PBEsol predicts that WPt₆Al₆ intermetallic in Cm ((001)-plane biaxial strain: -1%) has a longest center-to-vertex distance in the W coordination polyhedron of 3.343 angstrom and an ε⊥ (normal to the (001) plane) of 0.972 %.

PET-OMat-S (machine-learned potential) predicts that CuRhAl2 in P4/mmm has a ΔEf of -0.64 eV/atom.

r2SCAN gives Ba2ZrSnO6 in P4/mmm (remark: doubtful) a harmonic average of the effective mass of holes over crystal directions of 1.196 m_0.

LDA predicts that a nanosheet of zirconium ditelluride (in-plane strain: +3%, biaxial) (remark: without LO-TO splitting) has a highest-frequency Γ mode without LO–TO splitting of 209 1/cm.

MACE-MPA-0 (machine-learned potential) predicts that ZnRuAs₂ (zinc ruthenium arsenide) in R3m has a ΔEf of 0.09 eV/atom.

PBEsol predicts that Ga₄NAs₂Sb in Pmm2 has a mean density of states in a window of roughly ±0.2 eV centred on EF of 0.078 states/eV per atom.

r2SCAN gives rock-salt titanium nitride in Fm3̄m a mean density of states in a window of roughly ±0.2 eV centred on EF of 0.407 states/eV per atom, a Fermi-surface average of vF of 7.294 10⁵ m/s, a shear modulus (VRH average) of 199.2 GPa, an isotropic Young's modulus in the Voigt–Reuss–Hill (VRH) scheme of 487.8 GPa, an elastic stiffness coefficient c11 of 611.3 GPa and an elastic stiffness coefficient c12 of 136.7 GPa. In experiments on TiN (Fm-3m), the shear modulus is 192 GPa (cubic), the Young's modulus is 350 GPa, the C11 is 625 GPa (cubic) and the C12 is 165 GPa (cubic).

PBEsol predicts that GeSi₂ in Imm2 has an a-axis lattice constant of 3.892 angstrom, a b of 11.67 angstrom, a lattice parameter c of 5.503 angstrom, a crystallographic density Dx of 3.421 g/cm^3 and a mean distance to the closest neighbouring atom of 2.367 angstrom.

PET-OMat-S (machine-learned potential) gives ordered Ge₀.₇Si₀.₃ in R3m ((101̄0)-plane biaxial strain: +0.8%) a cell volume per atom of 23.0 Å³ per atom.

r2SCAN gives PbCdS₂ (lead cadmium sulfide) in I4/mcm (at p = 6 GPa) a relative change in volume ΔV/V0 of -8.141 %.

PBEsol gives KBiTi₂O₆ (potassium bismuth titanium oxide) in P4/mmm (at p = 10 GPa) a calculated smallest direct gap of 2.411 eV. In the lab, K0.5Bi0.5TiO3 (alloy, P4mm) at ambient pressure shows an optical gap of 3.01 eV (ceramic, direct, (αhν)^2 plot, UV-visible Tauc plot).

r2SCAN predicts that L12 TaIr₃ has an elastic stiffness coefficient c44 of 270.9 GPa, a Poisson's ratio (Voigt–Reuss–Hill average) of 0.238, an aggregate compressional wave velocity VP of 5.547 km/s, a transverse wave speed cT in a polycrystalline solid of 3.254 km/s and a Debye temperature (elastic) of 436.6 K.